Calculated properties

Within LDA, the (11-20) surface of In<sub>2</sub>CS [R3m, #160] (film thickness 7.6 Å) (remark: doubtful: it includes the strain energy of another functional's geometry) is found to have a surface energy of 1.02 J/m². The (0001) surface of ilmenite-type NbLiO<sub>3</sub> (film thickness 4.7 Å) was studied in optB88-vdW, where its surface energy equals 0.52 J/m². Within GGA-PBE, the (100) surface of AgCoV [Imm2, #44] (film thickness 6.0 Å) (remark: doubtful) is found to have a surface energy of 1.91 J/m². Within GGA-PBEsol, the (100) surface of B19 WIr [Pmma] (8.9 Å film) is found to have a surface energy of 3.02 J/m². Within GGA-PBEsol, the (110) surface of Heusler TiRu2Al [Fm-3m] (8.5 Å film) is found to have a surface energy of 2.58 J/m². Within GGA-PBE, the (010) surface of ZrTiNbN3 [Imm2] (8.9 Å film) is found to have a surface energy of 1.29 J/m². The (100) surface of SnNa<sub>3</sub> [I4/mmm, #139] (film thickness 7.2 Å) was studied in GGA-PBEsol, where its surface energy equals 0.35 J/m². The (100) surface of ZrMoTe8 [P422] (19.4 Å film) was studied in GGA-PBE (remark: doubtful: it includes the strain energy of another functional's geometry), where its surface energy equals 0.14 J/m². Within GGA-PBEsol, the (10-10) surface of FeSb [P63/mmc] (10.3 Å film) is found to have a surface energy of 1.40 J/m². The (001) surface of Mo<sub>5</sub>W<sub>2</sub> [C2/m, #12] (film thickness 5.2 Å) was studied in r2SCAN+SOC (remark: doubtful: it includes the strain energy of another functional's geometry), where its surface energy equals 3.47 J/m². The (101) surface of C16 Zr2Ni [I4/mcm] (10.2 Å film) was studied in PET-OMAD-S (machine-learned potential), where its surface energy equals 1.81 J/m². Within LDA, the (100) surface of PtPdGeSi [Pmn21] (5.4 Å film) (remark: doubtful: it includes the strain energy of another functional's geometry) is found to have a surface energy of 1.52 J/m². Within SevenNet-l3i5 (machine-learned potential), the (001) surface of LiGaO2 [I41/amd] (4.3 Å film) is found to have a surface energy of 1.04 J/m². The (110) surface of B2 RhFe [Pm-3m, #221] (film thickness 8.5 Å) was studied in MACE-MPA-0 (machine-learned potential), where its surface energy equals 1.85 J/m². The (010) surface of ZrS<sub>2</sub> [P2<sub>1</sub>/c, #14] (film thickness 6.3 Å) was studied in MACE-MPA-0 (machine-learned potential), where its surface energy equals 0.83 J/m². Within GGA-PBEsol, the (110) surface of TiTaC<sub>2</sub> [P4/mmm, #123] (film thickness 4.4 Å) (remark: doubtful: it includes the strain energy of another functional's geometry) is found to have a surface energy of 2.09 J/m². The (11-20) surface of PtSTe [P3m1] (3.8 Å film) was studied in PBE+rVV10L (remark: doubtful: it includes the strain energy of another functional's geometry), where its surface energy equals 0.70 J/m². The (11-20) surface of GaInPAs [R3m, #160] (film thickness 6.1 Å) was studied in PW91, where its surface energy equals 0.56 J/m². Within PET-OMAD-S (machine-learned potential), the (010) surface of Zr<sub>3</sub>Hf<sub>2</sub>C<sub>2</sub>N<sub>3</sub> [Immm, #71] (film thickness 9.1 Å) is found to have a surface energy of 1.58 J/m². Within PET-OMat-S (machine-learned potential), the (11-20) surface of YScAlN3 [P3m1] (4.8 Å film) is found to have a surface energy of 2.24 J/m². The (100) surface of Ga<sub>3</sub>As<sub>2</sub>Sb [I-4m2, #119] (film thickness 10.3 Å) was studied in GGA-PBE (remark: doubtful: it includes the strain energy of another functional's geometry), where its surface energy equals 0.49 J/m². The (010) surface of B<sub>2</sub>NAs [C2/m, #12] (film thickness 4.0 Å) was studied in r²SCAN (remark: doubtful: it includes the strain energy of another functional's geometry), where its surface energy equals 1.32 J/m². Within PET-OMAD-S (machine-learned potential), the (010) surface of Nb<sub>2</sub>TaN<sub>3</sub> [Cm, #8] (film thickness 7.3 Å) is found to have a surface energy of 2.93 J/m². The (11-20) surface of AlH<sub>3</sub> [R-3c, #167] (film thickness 8.8 Å) was studied in GGA-PBEsol, where its surface energy equals 0.71 J/m². The (100) surface of ThGe<sub>2</sub> [Cmmm, #65] (film thickness 4.0 Å) was studied in GGA-PBEsol, where its surface energy equals 1.26 J/m². Within SevenNet-l3i5+D3(BJ) (machine-learned potential), the (11-20) surface of WN<sub>2</sub> [P-6m2, #187] (film thickness 7.2 Å) is found to have a surface energy of 2.92 J/m². The (11-20) surface of Rb<sub>6</sub>PAs [P-6m2, #187] (film thickness 9.2 Å) was studied in PET-OMAD-S (machine-learned potential), where its surface energy equals 0.20 J/m². The (110) surface of rock salt NaBr (film thickness 4.3 Å) was studied in SCAN (remark: doubtful: it includes the strain energy of another functional's geometry), where its surface energy equals 0.28 J/m². In the lab, NaBr (Fm-3m) shows a surface energy of 0.178 J/m² ((001) face, extrapolated to 0 K, cleavage or contact angle). The (110) surface of CdTe (film thickness 7.0 Å) was studied in Stillinger-Weber (force field), where its surface energy equals 0.55 J/m². Within GGA-PBEsol, the (111) surface of Al3Ag [Pm-3m] (4.7 Å film) is found to have a surface energy of 0.83 J/m². The (010) surface of InGaAlAs3 [Imm2] (8.3 Å film) was studied in GGA-PBEsol (remark: doubtful: it includes the strain energy of another functional's geometry), where its surface energy equals 0.66 J/m². Within GGA-PBE, the (100) surface of AlGa<sub>2</sub>PAs<sub>2</sub> [I-4m2, #119] (film thickness 5.9 Å) (remark: doubtful: it includes the strain energy of another functional's geometry) is found to have a surface energy of 0.70 J/m².